DFT results

[r²SCAN] Ca3Au2Sb (space group P-3m1): avg. Bader vol. (Ca) = 14.3 Å3, avg. Bader vol. (Au) = 33.8 Å3, avg. Bader vol. (Sb) = 43.1 Å3
[GW (G0W0 from r²SCAN)] monoclinic As2BaO6 (space group No. 15): computed energy gap = 6.04 eV
[r²SCAN] tetragonal Al2AuTc (space group No. 123): computed band gap including spin-orbit coupling = 0.00 eV
[r²SCAN] Ti4C2As (space group Cmcm): 11 component of the elastic stiffness tensor in Voigt notation = 366 GPa, 12 component of the elastic stiffness tensor in Voigt notation = 113 GPa, 13 component of the elastic stiffness tensor in Voigt notation = 106 GPa, 22 component of the elastic stiffness tensor in Voigt notation = 287 GPa, 23 component of the elastic stiffness tensor in Voigt notation = 149 GPa, 33 component of the elastic stiffness tensor in Voigt notation = 318 GPa